| formula | case | theory | remark | result |
|---|---|---|---|---|
| amorphous In-Ga-Zn-O (In:Ga:Zn = 1:3:6) | O atom (bonded to 1 Ga and 3 Zn; 2.84 Å from the defect) at an O vacancy (charge 0; the missing O was bonded to 1 In, 2 Ga and 1 Zn; nearest metals Ga at 1.6 Å, Ga at 1.7 Å, Zn at 1.8 Å, In at 2.8 Å and Ga at 3.2 Å) | r²SCAN | such values missed their lab check; a learned potential made the glass | C_Q(¹⁷O) -2.78 MHz; EFG tensor asymmetry 0.62 |
| a-GaZnO (Ga:Zn = 2:1) | O atom (bonded to 2 Ga and 1 Zn at 1.82 to 2.00 Å), defect-free, melt-quenched sample 2 | LAK on r2SCAN geometries | such values missed their lab check; a learned potential made the glass | C_Q(¹⁷O) 5.03 MHz |
| melt-quenched amorphous InGaZnO₄ (quench rate 270 K/ps) | O atom (bonded to 3 In and 1 Zn at 1.88 to 2.33 Å), defect-free, melt-quenched sample 6 | HSE06 on r2SCAN geometries | such values missed their lab check; a learned potential made the glass | C_Q(¹⁷O) 2.48 MHz |
| a-InZnO (In:Zn = 1:3) | O atom (bonded to 1 In and 3 Zn; 3.10 Å from the defect) at an O vacancy (charge 0; the missing O was bonded to 1 In and 3 Zn; nearest metals In at 1.7 Å, Zn at 1.8 Å, Zn at 1.9 Å, Zn at 2.3 Å and Zn at 3.4 Å) | LAK on r2SCAN geometries | such values missed their lab check; a learned potential made the glass | C_Q(¹⁷O) 3.77 MHz |
| amorphous In-Ga-Zn-O (In:Ga:Zn = 3:1:2) | O atom (bonded to 1 In, 1 Ga and 1 Zn; 3.79 Å from the defect) at an O vacancy (charge 0; the missing O was bonded to 1 In and 3 Zn; nearest metals In at 1.7 Å, Zn at 2.0 Å, Zn at 2.3 Å, Zn at 2.5 Å and Zn at 3.4 Å) | HSE06 on r2SCAN geometries | such values missed their lab check; a learned potential made the glass; it may ionize in a larger cell | C_Q(¹⁷O) 4.99 MHz |
| amorphous In-Ga-Zn-O (In:Ga:Zn = 1:2:1) | O atom (bonded to 2 In and 1 Ga; 3.78 Å from the defect) at interstitial H (charge -1; as a hydroxyl; nearest metals Ga at 2.4 Å, In at 2.5 Å, Ga at 2.8 Å, Ga at 2.9 Å and In at 3.0 Å) | HSE06 on r2SCAN geometries | such values missed their lab check; a learned potential made the glass; it may ionize in a larger cell; metals trap two of the electrons, and in HSE06 such forms are almost never as stable as charge +1; includes a lasting rearrangement of the glass | C_Q(¹⁷O) 5.44 MHz |
| amorphous In-Ga-Zn-O (In:Ga:Zn = 3:2:1) | O atom (bonded to 2 Ga and 1 Zn; 2.65 Å from the defect) at an O vacancy holding one H (charge +1; as H on metal; the missing O was bonded to 3 In and 1 Ga; nearest metals Ga at 2.1 Å, In at 2.2 Å, In at 2.3 Å, In at 2.6 Å and Zn at 3.6 Å) | HSE06 on r2SCAN geometries | such values missed their lab check; a learned potential made the glass; the sign means little, as η is near 1 | C_Q(¹⁷O) 4.28 MHz |
| a-InZnO (In:Zn = 1:1) | O atom (bonded to 1 In and 3 Zn; 2.93 Å from the defect) at an O vacancy holding one H (charge -1; as H on metal; the missing O was bonded to 1 In and 3 Zn; nearest metals Zn at 1.8 Å, Zn at 2.1 Å, In at 2.2 Å, Zn at 2.4 Å and Zn at 3.3 Å) | HSE06 on r2SCAN geometries | such values missed their lab check; a learned potential made the glass; it may ionize in a larger cell; metals trap two of the electrons, and in HSE06 such forms are almost never as stable as charge +1 | C_Q(¹⁷O) 1.35 MHz |
| amorphous In-Ga-Zn-O (In:Ga:Zn = 5:1:6) | O atom (bonded to 3 In and 1 Zn; 2.70 Å from the defect) at an O vacancy holding one H (charge -1; as H on metal; the missing O was bonded to 2 In and 2 Zn; nearest metals In at 1.6 Å, In at 1.9 Å, In at 2.5 Å, Zn at 2.5 Å and Zn at 2.8 Å) | LAK on r2SCAN geometries | such values missed their lab check; a learned potential made the glass; it may ionize in a larger cell; metals trap two of the electrons, and in HSE06 such forms are almost never as stable as charge +1; includes a lasting rearrangement of the glass | C_Q(¹⁷O) 3.02 MHz |
| amorphous In-Ga-Zn-O (In:Ga:Zn = 2:1:3) | O atom (bonded to 2 In and 1 Zn; 2.46 Å from the defect) at an O vacancy holding two H (charge +2; as one H on metal and a hydroxyl; the missing O was bonded to 1 In and 3 Zn; nearest metals Zn at 1.7 Å, Zn at 2.2 Å, Zn at 2.2 Å, In at 2.5 Å and Zn at 3.0 Å) | LAK on r2SCAN geometries | such values missed their lab check; a learned potential made the glass | C_Q(¹⁷O) 5.12 MHz |
| amorphous Ga2O3 | O atom (bonded to 3 Ga; 2.57 Å from the defect) at an O vacancy holding one H (charge +1; as H on metal; the missing O was bonded to 3 Ga; nearest metals Ga at 1.8 Å, Ga at 1.9 Å, Ga at 2.4 Å, Ga at 3.3 Å and Ga at 3.6 Å) | HSE06 on r2SCAN geometries | such values missed their lab check; a learned potential made the glass | C_Q(¹⁷O) 4.61 MHz |
| amorphous In-Ga-Zn-O (In:Ga:Zn = 1:1:4) | O atom (bonded to 2 In and 2 Zn; 3.51 Å from the defect) at an O vacancy (charge +2; the missing O was bonded to 1 In and 3 Zn; nearest metals Zn at 2.4 Å, Zn at 2.4 Å, Zn at 2.4 Å, In at 2.6 Å and Zn at 3.1 Å) | r²SCAN | such values missed their lab check; a learned potential made the glass; includes a lasting rearrangement of the glass | C_Q(¹⁷O) 0.99 MHz; EFG tensor asymmetry 0.83 |
| a-InGaO (In:Ga = 1:1) | O atom (bonded to 4 In at 2.12 to 2.35 Å), defect-free, melt-quenched sample 1 | HSE06 on r2SCAN geometries | such values missed their lab check; a learned potential made the glass; the sign means little, as η is near 1 | C_Q(¹⁷O) 2.76 MHz |
| amorphous In-Ga-Zn-O (In:Ga:Zn = 4:1:1) | O atom (bonded to 2 In and 1 Ga at 1.91 to 2.13 Å), defect-free, melt-quenched sample 4 | r2SCAN with semicore states | such values missed their lab check; a learned potential made the glass | C_Q(¹⁷O) 4.58 MHz |
| amorphous In-Ga-Zn-O (In:Ga:Zn = 2:2:1) | O atom (bonded to 1 In, 2 Ga and 1 Zn; to 1 In and 2 Ga without the defect; 3.43 Å from the defect) at interstitial H (charge +1; as a hydroxyl; nearest metals Zn at 2.5 Å, Zn at 2.7 Å, Ga at 2.8 Å, In at 2.8 Å and In at 2.9 Å) | LAK on r2SCAN geometries | such values missed their lab check; a learned potential made the glass | C_Q(¹⁷O) 3.23 MHz |
| amorphous In-Ga-Zn-O (In:Ga:Zn = 3:1:1) | O atom (bonded to 2 In and 2 Zn at 2.06 to 2.17 Å), defect-free, melt-quenched sample 4 | HSE06 on r2SCAN geometries | such values missed their lab check; a learned potential made the glass | C_Q(¹⁷O) 3.62 MHz |
| amorphous In-Ga oxide (In:Ga = 3:1) | O atom (bonded to 4 In; 3.93 Å from the defect) at interstitial H (charge -1; as a hydroxyl; nearest metals In at 2.6 Å, In at 2.7 Å, In at 2.8 Å, In at 2.9 Å and In at 3.1 Å) | HSE06 on r2SCAN geometries | such values missed their lab check; a learned potential made the glass; it may ionize in a larger cell; metals trap two of the electrons, and in HSE06 such forms are almost never as stable as charge +1; the sign means little, as η is near 1 | C_Q(¹⁷O) -1.96 MHz |
| amorphous In-Ga-Zn oxide (In:Ga:Zn = 1:3:2) | O atom (bonded to 2 In, 1 Ga and 1 Zn at 1.94 to 2.25 Å), defect-free, quenched sample 1 | r2SCAN with semicore states | such values missed their lab check; a learned potential made the glass | C_Q(¹⁷O) 2.39 MHz |
| amorphous In-Ga-Zn-O (In:Ga:Zn = 1:1:2) | O atom (bonded to 1 Ga and 2 Zn; 2.50 Å from the defect) at interstitial H (charge -1; as H on metal; nearest metals Zn at 1.7 Å, In at 2.0 Å, Zn at 2.5 Å, Ga at 3.1 Å and Zn at 3.1 Å) | r²SCAN | such values missed their lab check; a learned potential made the glass; usually not the lowest form at this charge | C_Q(¹⁷O) 5.10 MHz; EFG tensor asymmetry 0.31 |
| amorphous In-Zn oxide (In:Zn = 5:1) | O atom (bonded to 4 In at 2.08 to 2.43 Å), defect-free, quenched sample 2 | LAK on r2SCAN geometries | such values missed their lab check; a learned potential made the glass | C_Q(¹⁷O) 2.10 MHz |
| a-InZnO (In:Zn = 2:1) | O atom (bonded to 2 In and 2 Zn at 1.92 to 2.39 Å), defect-free, melt-quenched sample 1 | LAK on r2SCAN geometries | such values missed their lab check; a learned potential made the glass | C_Q(¹⁷O) 1.30 MHz |
| amorphous In-Ga-Zn-O (In:Ga:Zn = 4:2:3) | O atom (bonded to 1 In and 2 Ga; 2.59 Å from the defect) at interstitial H (charge +1; as a hydroxyl; nearest metals Ga at 2.4 Å, In at 2.7 Å, Ga at 2.8 Å, In at 2.8 Å and In at 2.8 Å) | HSE06 on r2SCAN geometries | such values missed their lab check; a learned potential made the glass | C_Q(¹⁷O) 6.15 MHz |
| amorphous In-Ga-Zn-O (In:Ga:Zn = 2:1:1) | O atom (bonded to 3 In; 3.73 Å from the defect) at interstitial H (charge -1; as a hydroxyl; nearest metals Zn at 2.1 Å, Zn at 2.3 Å, Ga at 2.3 Å, In at 2.7 Å and In at 3.0 Å) | r²SCAN | such values missed their lab check; a learned potential made the glass; it may ionize in a larger cell; metals trap two of the electrons, and in HSE06 such forms are almost never as stable as charge +1 | C_Q(¹⁷O) 4.13 MHz; EFG tensor asymmetry 0.18 |
| amorphous In-Ga-Zn-O (In:Ga:Zn = 5:1:3) | O atom (bonded to 3 In and 1 Zn at 2.03 to 2.34 Å), defect-free, melt-quenched sample 4 | r2SCAN with semicore states | such values missed their lab check; a learned potential made the glass; the sign means little, as η is near 1 | C_Q(¹⁷O) -1.40 MHz |
| amorphous In-Ga-Zn oxide (In:Ga:Zn = 2:1:2) | O atom (bonded to 2 In and 2 Zn; 3.79 Å from the defect) at interstitial H (charge +1; as a hydroxyl; nearest metals Ga at 2.3 Å, Zn at 2.4 Å, Ga at 2.5 Å, Ga at 2.9 Å and In at 3.3 Å) | r²SCAN | such values missed their lab check; a learned potential made the glass; includes a lasting rearrangement of the glass | C_Q(¹⁷O) -2.38 MHz; EFG tensor asymmetry 0.14 |
| amorphous In-Ga-Zn oxide (In:Ga:Zn = 1:4:1) | O atom (bonded to 1 In, 1 Ga and 1 Zn; 3.20 Å from the defect) at an O vacancy (charge +2; the missing O was bonded to 2 In and 1 Ga; nearest metals Ga at 2.2 Å, In at 2.5 Å, In at 2.6 Å, Ga at 3.1 Å and In at 3.4 Å) | HSE06 on r2SCAN geometries | such values missed their lab check; a learned potential made the glass | C_Q(¹⁷O) 5.80 MHz |
| a-InGaO (In:Ga = 1:5) | O atom (bonded to 1 In and 2 Ga at 1.85 to 2.13 Å) (the 2nd highest in coupling of 3 such), defect-free, melt-quenched sample 2 | r2SCAN with semicore states | such values missed their lab check; a learned potential made the glass | C_Q(¹⁷O) 5.76 MHz |
| In₂O₃ with an amorphous structure | O atom (bonded to 4 In; 3.00 Å from the defect) at interstitial H (charge -1; as H on metal; nearest metals In at 1.7 Å, In at 2.0 Å, In at 3.0 Å, In at 3.1 Å and In at 3.1 Å) | LAK on r2SCAN geometries | such values missed their lab check; a learned potential made the glass; usually not the lowest form at this charge; includes a lasting rearrangement of the glass | C_Q(¹⁷O) -3.82 MHz |